DFT results

Crystal & Symmetry & Case & Functional & Remark & Result \\
\hline
SnK8Si3O12 & #6 & - & DFT (PBEsol) & - & average bond length from Sn to its 5 closest atoms 2.000 Å; average bond length from Si to its 5 closest atoms 1.772 Å \\
Ge5Si & #156 & (11-20)-oriented surface, slab thickness 4.0 Å, H-passivated & RPBE & - & electron affinity 2.96 eV \\
Al3In2P5 & #44 & - & MACE-MPA-0 (machine-learned potential) & - & V/N 22.9 Å3/atom \\
In4AlAs5 & Cm & (010) surface, 8.6 Å film & hybrid DFT (HSE06) & - & electron affinity 3.82 eV \\
Al5P3As2 & - & slab model of the (100) surface, ~8 Å slab cut parallel to {110} of the cubic parent structure, with Sb occupying the outermost As sites & DFT (PBE) & - & average nearest-neighbor distance 2.383 Å; vertical height h between the lowest and highest atoms 7.399 Å; distance from a substituted site to the nearest host atom in the film 2.641 Å \\
CdHgS2 & P-4m2 & Zn substituting for Cd, 1 in 8 & revPBE+D3(BJ) & - & calculated max. energy gap near E_F 0.381 eV; calculated energy gap between occupied and unoccupied states 0.381 eV \\
Ta3Ge5Si & #5 & - & DFT (PBEsol) & - & DOS within ~0.4 eV of E_F 0.319 states/eV per atom \\
2H-gallium antimonide & - & (10-10)-oriented surface, 7.6 Å thin film & DFT (PBE) & - & surface formation energy 0.37 J/m^2 \\
rhombohedral antimony selenide & - & two-dimensional (2D) nanosheet, thickness 1 layer & PET-MAD-S 1.6 (machine-learned potential) & doubtful: it includes the strain energy of another functional's geometry & cleavage energy E_cl 0.04 J/m^2 \\
MoV2TiO10 & #99 & - & CHGNet 0.3.0 (machine-learned potential) & - & bulk modulus K 49 GPa \\
zirconium dichloride (ZrCl2) & - & two-dimensional (2D) nanosheet & DFT (PBE) & - & ionisation energy 4.10 eV \\
GaSc2N3 & #36 & Mg_Sc, substitution level 1/12 & DFT (PBE) & doubtful: it includes the strain energy of another functional's geometry & energy of substitution 3.04 eV \\